ZnCdCaSe3 [Imm2, #44] by PET-OMAD-S (machine-learned potential) (remark: without LO-TO splitting) -> top zone-centre optical mode 253 cm^-1